1. RbCN [Pmmn]: HSE06 hybrid DFT volume 27 Å³/atom
2. Pb4SnSe2Te3 [No. 44], under biaxial strain of +3% in the (010) plane: r2SCAN meta-GGA volume 34 Å³/atom